Simulation summary

| crystal | space group | system | functional | result |
|---|---|---|---|---|
| orthorhombic NbVFe | Imma | (010) plane strained biaxially by +1.2% | DFT-r2SCAN | longest Nb–neighbour distance in the first coordination sphere 3.044 Å; ε⊥ (normal to the (010) plane) -0.917 % |
| Nb10SnPb | C2/m | -2.25% uniaxial strain along [100] | DFT-r2SCAN | longest Nb–neighbour distance in the first coordination sphere 3.555 Å; average transverse strain 0.832 % |
| monoclinic Ta2NbRu6Pt3 | C2/m | at 6 GPa | DFT-r2SCAN | longest Nb–neighbour distance in the first coordination sphere 2.757 Å; volume strain εV -1.902 % |
| orthorhombic Nb3V2Cr | Cmmm | (001) plane strained biaxially by +2.4% | DFT-r2SCAN | longest Nb–neighbour distance in the first coordination sphere 3.308 Å; ε⊥ (normal to the (001) plane) -2.614 % |
| orthorhombic NbRuIrCo | Pmmm | (001) plane strained biaxially by +0.8% | DFT-r2SCAN | longest Nb–neighbour distance in the first coordination sphere 2.705 Å; ε⊥ (normal to the (001) plane) -0.726 % |
| monoclinic NbMoSi4 | C2/m | at 3 GPa | DFT-r2SCAN | longest Nb–neighbour distance in the first coordination sphere 2.660 Å; volume strain εV -1.472 % |
| KTlCu4Nb2S8 | Pm | -1% biaxial strain in the (100) plane | DFT-r2SCAN | longest Nb–neighbour distance in the first coordination sphere 2.332 Å; ε⊥ (normal to the (100) plane) 0.365 % |
| monoclinic Nb5Ga | P2/m | -1.5% axial strain in the [100] direction | DFT-r2SCAN | longest Nb–neighbour distance in the first coordination sphere 3.463 Å |
| orthorhombic NbV3Ni8 | Immm | (001) plane strained biaxially by +1% | DFT-r2SCAN | longest Nb–neighbour distance in the first coordination sphere 2.624 Å; ε⊥ (normal to the (001) plane) -0.639 % |
| Nb5Ag | Cmmm | - | DFT-r2SCAN | longest Nb–neighbour distance in the first coordination sphere 3.374 Å |
| monoclinic LaNbO4 | - | -1.6% axial strain in the [001] direction | DFT-r2SCAN | longest Nb–neighbour distance in the first coordination sphere 1.916 Å; average transverse strain 0.417 % |
| NbMo2 | Cmcm | at 2 GPa | DFT-r2SCAN | longest Nb–neighbour distance in the first coordination sphere 2.804 Å; volume strain εV -0.815 % |
| orthorhombic NbW | Cmmm | at 5 GPa | DFT-r2SCAN | longest Nb–neighbour distance in the first coordination sphere 2.776 Å; volume strain εV -1.956 % |
| orthorhombic Zr2TaNbGe2 | Immm | (001) plane strained biaxially by -3% | DFT-r2SCAN | longest Nb–neighbour distance in the first coordination sphere 2.775 Å; ε⊥ (normal to the (001) plane) 1.630 % |
| orthorhombic ordered Ta1.5Nb2.5Au | Amm2 | - | DFT-r2SCAN | longest Nb–neighbour distance in the first coordination sphere 3.473 Å |
| monoclinic Ba2CaNbO6 | C2/m | -3% axial strain in the [100] direction | DFT-r2SCAN | longest Nb–neighbour distance in the first coordination sphere 1.988 Å; average transverse strain 0.880 % |